{"formula": "KAg₅F₈", "sg": "P1, no. 1", "xc": "r2SCAN shifted to the HSE06 gap", "calculated onset above band gap [eV]": 0.06, "onset of direct absorption at 10 per μm [eV]": 1.32, "efficiency of an ideal solar cell 0.5 μm thick by direct absorption [%]": 31.1}
{"formula": "NaHg₂MnCl₈", "sg": "P-1, no. 2", "xc": "r2SCAN+U+rVV10 shifted to the HSE06 gap", "calculated onset above band gap [eV]": 0.24, "onset of direct absorption at 10 per μm [eV]": 3.06, "direct absorption at 589 nm [per μm]": 0.00, "efficiency of an ideal solar cell 0.5 μm thick by direct absorption [%]": 14.3}